First-principles data

[HSE06] Be2Zn3S5 in R3m, +1.2% uniaxial strain along [0001]: cell length a = 3.657 Å, cell length c = 45.86 Å, theoretical density = 3.512 g/cm^3, average nearest-neighbor distance = 2.212 Å, minimum first-shell distance around Be = 2.094 Å, maximum first-shell Be–neighbour separation r_max = 2.211 Å
[HSE06] ordered Al₀.₅In₀.₅B₄P₃Sb₂ in Pm, no. 6: cell length a = 6.153 Å, unit cell dimension b = 3.553 Å, cell length c = 14.95 Å, theoretical density = 4.622 g/cm^3, average nearest-neighbor distance = 2.064 Å, lattice parameter β (conventional cell) = 97.87 °
[r2SCAN] Y2Ru3Cu in R-3m: cell length a = 5.250 Å, cell length c = 13.06 Å, theoretical density = 8.699 g/cm^3, average nearest-neighbor distance = 2.778 Å
[HSE06] ordered YSc₀.₅Ga₀.₅N₂ in Pmm2, no. 25: cell length a = 3.256 Å, unit cell dimension b = 4.744 Å, cell length c = 6.481 Å, theoretical density = 5.780 g/cm^3, average nearest-neighbor distance = 2.242 Å